Zr4RuRh in P4/mmm, (101) facet, 12.5 Å thick film; r2SCAN+SOC; DOS within ~0.2 eV of EF: 0.823 states/eV per atom
Gd2CuO4 in I4/mmm, (100) facet, 7.7 Å thick film; PBEsol; total magnetic moment per atom: 2.02 μB per atom
Gd2O3 in Ia-3, P substituting for O, 1 in 24; HSE06; substitution energy E_sub: 6.79 eV
TiAg2Cu3Al4 in Cm, (010) surface, 6.2 Å film; WC (remark: doubtful: it includes the strain energy of another functional's geometry); specific surface energy: 1.37 J/m2
AlB2-type ZrB2; WC; DOS within ~0.4 eV of EF: 0.102 states/eV per atom
YCuSe2 in P3m1; HSE06; calculated band gap: 2.12 eV
NiAs-type MgSe, (10-10) facet, 10.0 Å thick film; BEEF-vdW; specific surface energy: 0.67 J/m2
TaFe3 in Pm-3m; PBEsol; cell volume per atom: 11.9 A^3/atom